Calculated properties

compound & system & method & calculated band gap [eV] \\
\hline
ZrGa2-type Al$_{2}$Ti & +4.5% [100]/[001] shear strain & HSE & 0.00 \\